1. Ni2AuCu (space group I-4m2): r2SCAN meta-GGA density of states within about 0.2 eV of the Fermi energy 1.034 states/eV per atom, avg. Fermi velocity vF 2.519 10⁵ m/s, degree of spin polarisation around EF -69.07 %, largest on-site spin moment 0.705 μB
2. CsCl-type FeAl, Hg substitutional on Al, 25% Hg: BLYP (remark: doubtful: the result may owe much to the strain of another method's geometry) density of states within about 0.4 eV of the Fermi energy 1.304 states/eV per atom, degree of spin polarisation around EF -55.13 %, cell spin magnetic moment 6.357 μB, largest on-site spin moment 1.729 μB